DFT results

Formula, Symmetry, Case, Functional, Remark, Result
TaZr2CN, C2, -, GGA-PBEsol, without LO-TO splitting, highest Γ-point phonon frequency 639 1/cm
Ni2TiSi2, P4/mbm, -, DFT-LDA, doubtful: it includes the strain energy of another functional's geometry, formation energy from the elements -0.6 eV/atom
YbTl2Cl4, I4/mmm, in the Cs2YbCl4 lattice, PET-OMat-S (machine-learned potential), without LO-TO splitting, highest Γ-point phonon frequency 257 1/cm
ZnPd2Ti, I4/mmm, -, GGA-PBEsol, -, lowest optical-branch frequency at the BZ center (negative for an imaginary mode) 127.8 1/cm
PtSnHf2Se8, P2/m, "ε_[100] = +1.2%, uniaxial", r2SCAN+D3(BJ), -, density of electronic states g(E) within roughly 0.4 eV on either side of the Fermi level 0.216 states/eV per atom; strain energy per atom 0.798 meV atom⁻¹; applied uniaxial stress (σ > 0 for tension) 0.948 GPa
PbCoRuO6, P312, -, MACE-MPA-0 (machine-learned potential), -, lowest optical-branch frequency at the BZ center (negative for an imaginary mode) 64.83 1/cm
Na2AgBr3, Immm, on the lattice of Na2AgCl3, GGA-PBEsol, -, lowest optical-branch frequency at the BZ center (negative for an imaginary mode) 32.92 1/cm; mean high-frequency relative permittivity 4.140; orientationally averaged refractive index in the long-wavelength limit 2.035
Li2KSb, Pmmn, -, HSE, -, me* 0.27 m_e